DFT results

CdCrF6 [R-3], Ga replacing Cd, 1 of 4 replaced by r2SCAN+rVV10 -> net spin moment of the cell 9 μB, largest spin moment on one atom 2.003 μB